{"formula": "(20-1)-oriented monoclinic BiBaO3 surface", "sg": "No. 12", "case": "outermost layer a half layer of Bi, subsurface O", "xc": "r2SCAN meta-GGA", "vacuum work function [eV]": 3.14}